Calculated properties

With PBEsol ΔSCF on r2SCAN+rVV10 geometries, we obtain for a surface Ni atom (bonded to 4 Si, and to Al of the adsorbate; 0.1 Å below the adsorbate-free surface's top heavy atom) beside reacted AlMe2(OiPr) (split into C4H10AlO (on Ni and Si) and CH3 (on Si)) on bare, unpassivated NiSi(010) (space group No. 62, Pnma setting, b shortest) (coverage 0.44 × 10¹⁴ cm⁻²) (remark: its lab check passed, but had no case like this; the thin slab distorts; the surface is metastable, as it has a lower form; other products may be lower) a binding energy offset of the nickel 2p3/2 photoemission peak from the substrate's own peak of -0.46 eV.